First-principles data

[r2SCAN+rVV10] clean Cu(111), inhibitor layer of N,N-dimethylaniline (bound by PhNMe2 → C8H10N* + ½ H2), in-plane cell area 1.48 nm², areal density of 0.7 molecules/nm² (remark: this layer may not form): average carbon–copper distance for the bonds that attach the adsorbate to the surface = 2.07 Å, mean Q_Bader of a molecule's largest adsorbed fragment = -0.04 e, change in surface dipole moment per simulation cell from the uninhibited surface (positive when its positive end faces outward) = 0.71 e Å